First-principles data

| formula | system | theory | remark | result |
|---|---|---|---|---|
| CH3NH(ads) → CH3N(ads) + H(ads) on tetragonal MoSi2(110) (Mo/Si termination) | - | rev-vdW-DF2 | - | N-H distance in the transition state (breaking bond) 1.32 Å; magnitude of the transition state's imaginary frequency (rigid slab) 970 cm-1; net Bader charge on the adsorbate in the transition state -1.10 e; zero-point correction to the forward barrier -0.19 eV |
| H-transfer step N2H4(ad) + hfac(ad) → NH2NH(ad) + hfacH(ad) on the (100) facet of Ir | Hhfac: hexafluoroacetylacetone (enol), hfac: hexafluoroacetylacetonate | rev-vdW-DF2 | - | N-H distance in the transition state (breaking bond) 1.37 Å; O-H distance in the transition state (forming bond) 1.17 Å; magnitude of the transition state's imaginary frequency (rigid slab) 747 cm-1; net Bader charge on the adsorbate in the transition state -0.95 e; zero-point correction to the forward barrier -0.13 eV |
| NH3(a) + Br(a) → NH2(a) + HBr(a) step on the Si termination of HfSi(210) (axis lengths b < c < a) | - | rev-vdW-DF2 | a lower path, on which other bonds change too, may exist | N-H distance in the transition state (breaking bond) 2.16 Å; H-Br distance in the transition state (forming bond) 1.45 Å; magnitude of the transition state's imaginary frequency (rigid slab) 349 cm-1; net Bader charge on the adsorbate in the transition state -0.65 e; zero-point correction to the forward barrier -0.16 eV |
| dissociation of adsorbed HN(CH3)2 into adsorbed N(CH3)2 and H on Ni/Si-terminated NiSi(010) (b < a < c setting) | - | rev-vdW-DF2 | - | N-H distance in the transition state (breaking bond) 1.48 Å; magnitude of the transition state's imaginary frequency (rigid slab) 1123 cm-1; net Bader charge on the adsorbate in the transition state -0.65 e; zero-point correction to the forward barrier -0.21 eV |
| surface reaction NH3_ads → NH2_ads + H_ads on Ru(0001) with 11.8 × 10¹⁴ cm⁻² of preadsorbed F | simulation cell of 1.02 nm² in the surface plane | rev-vdW-DF2 | the barrier may be too high, as the path starts above the reactants' lowest state | N-H distance in the transition state (breaking bond) 1.52 Å; magnitude of the transition state's imaginary frequency (rigid slab) 1089 cm-1; net Bader charge on the adsorbate in the transition state 0.14 e; zero-point correction to the forward barrier -0.18 eV |
| reaction Hf(MeCp)(NH)* → Hf(MeCp)N* + H* on Hf/N-terminated HfN(100) | - | rev-vdW-DF2 | the barrier may be too low, as DFT didn't follow the whole path | N-H distance in the transition state (breaking bond) 1.46 Å; magnitude of the transition state's imaginary frequency (rigid slab) 1261 cm-1; net Bader charge on the adsorbate in the transition state -0.65 e; zero-point correction to the forward barrier -0.11 eV |